DFT results

According to ωB97M-V//ωB97X-D3(BJ), gaseous SnH(OH)2 (name: hydridodihydroxotin) has a Sn 5p contribution to the orbital from which the electron is removed in vertical ionisation of 37 %, an O 2p contribution to the orbital from which the electron is removed in vertical ionisation of 23 %, a Sn 5s contribution to the orbital from which the electron is removed in vertical ionisation of 22 %, a H 1s contribution to the orbital from which the electron is removed in vertical ionisation of 13 %, a proportion of the orbital losing an electron on vertical ionization that is not described by the free atoms' occupied shells of 5 % and an RMS radius of the orbital vacated by vertical ionization of 1.8 angstrom.
At the ωB97M-V//ωB97X-D3(BJ) level, gaseous SnH(OMe) (name: hydrido(methoxo)tin) shows a Sn 5p contribution to the orbital from which the electron is removed in vertical ionisation of 46 %, a H 1s contribution to the orbital from which the electron is removed in vertical ionisation of 25 %, a Sn 5s contribution to the orbital from which the electron is removed in vertical ionisation of 22 % and an RMS radius of the orbital vacated by vertical ionization of 1.8 angstrom.
According to ωB97M-V//ωB97X-D3(BJ), gaseous SnHF2 (name: difluorohydridotin) has a Sn 5p contribution to the orbital from which the electron is removed in vertical ionisation of 38 %, a Sn 5s contribution to the orbital from which the electron is removed in vertical ionisation of 26 %, a F 2p contribution to the orbital from which the electron is removed in vertical ionisation of 16 %, a H 1s contribution to the orbital from which the electron is removed in vertical ionisation of 15 %, a proportion of the orbital losing an electron on vertical ionization that is not described by the free atoms' occupied shells of 5 % and an RMS radius of the orbital vacated by vertical ionization of 1.7 angstrom.